AuCuAg2 [P4/mmm] by RPA@r2SCAN (remark: doubtful: the cell and its end members may not have kept one structure) → energy relative to the composition-weighted average of AuCu3 and AuAg3 in their Pm-3m forms 37.41 meV/atom